binary-encounter-Bethe (BEB) theory on G0W0 levels//ωB97X-D3(BJ) gives gaseous SnF4(NMe3) (name: tetrafluoro(trimethylamine)tin) (remark: not checked against measurements) an energy of the electron-impact ionisation cross-section maximum of 94 eV.

binary-encounter-Bethe (BEB) theory on G0W0 levels//ωB97X-D3(BJ) gives gaseous NEt3 (name: triethylamine) (remark: not checked against measurements) an energy of the electron-impact ionisation cross-section maximum of 74 eV.

binary-encounter-Bethe (BEB) theory on G0W0 levels//ωB97X-D3(BJ) gives gaseous AlCl2(hfac) (name: dichloro(hexafluoroacetylacetonato)aluminium) (remark: not checked against measurements) an energy of the electron-impact ionisation cross-section maximum of 94 eV.

binary-encounter-Bethe (BEB) theory on G0W0 levels//ωB97X-D3(BJ) gives gaseous PbI3 (name: lead triiodide) (remark: not checked against measurements; too low, as an outer core shell is left out) an energy of the electron-impact ionisation cross-section maximum of 50 eV.

binary-encounter-Bethe (BEB) theory on G0W0 levels//ωB97X-D3(BJ) predicts that gaseous SbBr2 (name: antimony dibromide) (remark: not checked against measurements) has an energy of the electron-impact ionisation cross-section maximum of 56 eV.

binary-encounter-Bethe (BEB) theory on G0W0 levels//ωB97X-D3(BJ) gives gaseous OiPr (name: isopropoxyl radical) (remark: not checked against measurements) an energy of the electron-impact ionisation cross-section maximum of 80 eV.

binary-encounter-Bethe (BEB) theory on G0W0 levels//ωB97X-D3(BJ) gives gaseous BaO (name: barium monoxide) (remark: not checked against measurements; too low, as an outer core shell is left out) an energy of the electron-impact ionisation cross-section maximum of 50 eV.

binary-encounter-Bethe (BEB) theory on G0W0 levels//ωB97X-D3(BJ) predicts that gaseous Si(NMe2)(OEt) (name: (dimethylamido)(ethoxo)silicon) (remark: not checked against measurements) has an energy of the electron-impact ionisation cross-section maximum of 73 eV.